{"formula": "AlAu₂Zr", "sg": "Fm3̄m", "case": "gap: HSE06", "xc": "r2SCAN, with independent particles", "layer thickness d (OD = 3, λ = 193 nm) [nm]": 48, "index of refraction of the film at 193 nm": 1.90, "film extinction coefficient at 193 nm": 2.23}
{"formula": "InPd₂Zr₂", "sg": "P4/mbm", "case": "gap: HSE06", "xc": "r2SCAN, with independent particles", "layer thickness d (OD = 3, λ = 193 nm) [nm]": 47, "index of refraction of the film at 193 nm": 1.29, "film extinction coefficient at 193 nm": 2.36}